DFT results

1. triclinic C<sub>20</sub>H<sub>17</sub>N<sub>3</sub>O<sub>3</sub> (space group P1, #1): DD-RSH-CAM calculated smallest valence-to-conduction band gap at the same k-point 5.842 eV
2. triclinic C<sub>18</sub>H<sub>10</sub>S<sub>4</sub> (space group P-1, #2): rVV10 (remark: doubtful: the cell isn't fully relaxed) calculated smallest valence-to-conduction band gap at the same k-point 0.883 eV
3. trigonal Ca<sub>3</sub>Y<sub>2</sub>MoO<sub>9</sub> (space group P-3m1, #164): GW (G₀W₀@r2SCAN) calculated smallest valence-to-conduction band gap at the same k-point 3.908 eV
4. monoclinic Ge<sub>2</sub>H<sub>2</sub>Cl<sub>4</sub> (space group P2<sub>1</sub>/c, #14): LDA calculated smallest valence-to-conduction band gap at the same k-point 3.848 eV